Calculated properties

crystal & space group & system & theory & result & observed \\
\hline
scandium indium gallium nitride ScInGaN$_3$ & #9 & - & DFT-r2SCAN & unit-cell edge length a 10.29 Å; b 5.926 Å; lattice constant c 5.372 Å & - \\
ramsdellite-type titanium(IV) oxide & - & (1 0 0) surface plane, d$_{slab}$ = 18.8 Å & WC & CBM depth below vacuum 5.23 eV & TiO2 (rutile, P42/mnm): electron affinity = 4 eV (single crystal, derived from Au barrier height, assuming effective mass 9 m0, Au Schottky barrier) \\
Ti2IrRhCo2Al2 & P-4m2 & - & HSE03 & D(E) averaged from about 0.4 eV below to about 0.4 eV above E$_F$ 0.243 states/eV per atom; spin polarization near the Fermi level 98.07 %; largest single-site spin moment (m$_{max}$) 1.595 Bohr magnetons & - \\
MgCuP & P63mc & (10-10) surface, 3.4 Å film & DFT-r2SCAN & surface energy 1.18 J m-2 & - \\
Co3Pt2Ni4 & C2/m & (110) surface, 9.7 Å film & DFT-HSE06 & calculated energy gap 0.00 eV & - \\
intermetallic Pd$_5$Sn & #155 & - & DFT-r2SCAN & elastic stiffness c33 267.8 GPa; elastic stiffness c44 35.23 GPa; Poisson's ratio (Voigt–Reuss–Hill average) 0.381; isotropic aggregate V$_P$ 4.495 km s⁻¹; polycrystalline transverse sound velocity 1.974 km s⁻¹; elastic Debye temperature θ$_D$ 265.4 K & - \\
intermetallic Y$_2$Pt$_2$In$_3$ & #12 & (0 0 1) surface plane, d$_{slab}$ = 13.6 Å & DFT-PBEsol & work function Φ 4.01 eV & - \\
In$_4$N$_2$PAs & #156 & - & DFT-HSE06 & D(E) averaged from about 0.4 eV below to about 0.4 eV above E$_F$ 0.068 states/eV per atom & - \\
CsB3H3 & Fm-3m & neutral H vacancy, 28-atom cell & r²SCAN+D3(BJ) & total spin magnetic moment of the cell 1 Bohr magnetons; largest single-site spin moment (m$_{max}$) 0.377 Bohr magnetons & - \\
indium gallium nitride In$_3$Ga$_2$N$_5$ & #119 & Ge substituting for Ga, substitution level 1/10 & DFT-PBEsol & calculated HOMO-LUMO gap 0.000 eV & - \\
Ca$_2$MgAsSb & #36 & (1 0 0) surface plane, d$_{slab}$ = 8.8 Å & DFT-PBEsol & calculated energy gap 0.68 eV & - \\
intermetallic LaYInGa & #99 & neutral La antisite on the Y site, 32-atom simulation cell & DFT (LDA) & D(E) averaged from about 0.4 eV below to about 0.4 eV above E$_F$ 0.626 states/eV per atom & - \\